1. NaTl₃Cu₄Te₂O₁₂ in No. 12, Pb substitutional on Tl (site 2 of 2), sublattice concentration 1/6: r²SCAN (remark: not the ground state) calculated largest energy gap near the Fermi level 0.798 eV, calculated HOMO-LUMO energy gap ΔEHL 0.000 eV
2. La₂Ir in No. 164, neutral interstitial La, 27-atom simulation cell, La-rich chemical potentials: r²SCAN+D3(BJ) E_f 1.44 eV
3. Mg₃Rh₃Ge in No. 166, neutral Mg monovacancy, 28-atom simulation cell: HISS D(E) averaged from about 0.4 eV below to about 0.4 eV above EF 0.206 states/eV per atom
4. SrPbSe2 in R-3m, (11-20) surface, 4.4 Å film: MS0 E_vac − E_CBM 2.15 eV
5. AgCu₄Bi in No. 216, Mg substitutional on Ag, sublattice concentration 1/4: GGA-PBEsol (remark: doubtful) D(E) averaged from about 0.4 eV below to about 0.4 eV above EF 0.261 states/eV per atom
6. NaLiSeO₄ in No. 82, (100) slab, 5.3 Å thick film: GGA-PBEsol E_vac − E_CBM 2.47 eV
7. Y₃PtAuAgIn₃ in No. 143, neutral interstitial In, relative to the pure elements, supercell of 27 atoms: r²SCAN E_f 2.42 eV
8. silver indium telluride in No. 122, Mn substitutional on Ag, sublattice concentration 1/8: LDA (remark: doubtful: the moment doesn't fit the electron count, so bands are partly filled on this k-mesh) total magnetic moment per cell 4.221 Bohr magnetons, maximum atom-resolved spin moment 4.450 Bohr magnetons
9. ZrIrAs in No. 44, (100) slab, 6.2 Å thick film: r²SCAN electron work function 4.20 eV
10. Y₂Rh₂Zn in No. 71, (010) slab, 11.6 Å thick film: HISS (remark: doubtful: it includes the strain energy of another functional's geometry) surface energy σ 1.47 J/m^2
11. cubic double perovskite strontium aluminum niobate, Fe substitutional on Nb, sublattice concentration 1/4: PBEsol+U total magnetic moment per cell 3 Bohr magnetons, maximum atom-resolved spin moment 3.160 Bohr magnetons
12. MgZrNi₂ in No. 225, (110) slab, 4.4 Å thick film: HSE (remark: doubtful: it includes the strain energy of another functional's geometry) surface energy σ 1.46 J/m^2
13. Cu3PSe4 in P-43m, neutral Se-on-P antisite, 32-atom cell: r²SCAN D(E) averaged from about 0.4 eV below to about 0.4 eV above EF 0.386 states/eV per atom
14. WAlN₂ in No. 156, (112̄0) slab, 6.0 Å thick film: optB88-vdW E_vac − E_CBM 4.02 eV
15. Pt4CuAg3Bi8 in P-3m1: GGA-PBEsol D(E) averaged from about 0.4 eV below to about 0.4 eV above EF 0.391 states/eV per atom, ΔE_mix vs. P3̄m1 PtAgBi₂ and P3̄m1 PtCuBi₂ 9.612 meV/atom
16. Y₃Pt₂Au₃ in No. 157, Gd substitutional on Y, sublattice concentration 1/9: r²SCAN D(E) averaged from about 0.4 eV below to about 0.4 eV above EF 0.532 states/eV per atom, spin polarization near the Fermi level 2.09 %, total magnetic moment per cell 7.322 Bohr magnetons, maximum atom-resolved spin moment 7.083 Bohr magnetons